a single Mo adatom on Co(0001) with Mg in a quarter of its top layer
functional: RPBE
remark: the adatom is metastable, as it's lower once it enters or rearranges the surface; the added element's arrangement is assumed
distance to the closest Co atom at the energetically most favorable site: 2.27 Å
Δz from the clean surface's topmost atom, at the most stable binding site: 0.84 Å
QTAIM (Bader) charge at the minimum-energy site: -0.22 e
abs(μ<sub>spin</sub>) on the adatom (Hirshfeld, lowest site): 0.56 μ_B